Computed values

| Formula | Space group | System | Functional | Calculated band gap [eV] |
|---|---|---|---|---|
| Ba2AlNbO6 | Fm-3m | at 6 GPa | DFT (LDA) | 3.0 |